Simulation summary

ZrSe2S (P2_1/m), CB electrons | r2SCAN+SOC (remark: The undoped crystal's own electrons and holes change the coefficient by 10 μV/K or more up to 10¹⁹ per cm³ at 900 K, and the second set's often at heavier doping and lower temperature too. Those values hang on the gap, and on giving electrons and holes the same relaxation time. r2SCAN usually makes a gap too narrow. HSE06 gives these bands a gap of 1.25 eV) | Seebeck coefficient S at T = 900 K and doping concentration 1e+18 cm⁻³: -429 μV K⁻¹ | Seebeck coefficient S at T = 900 K and doping concentration 1e+19 cm⁻³: -464 μV K⁻¹ | Seebeck coefficient S at T = 900 K and doping concentration 1e+20 cm⁻³: -293 μV K⁻¹ | Seebeck coefficient S at T = 900 K and doping concentration 1e+21 cm⁻³: -125 μV K⁻¹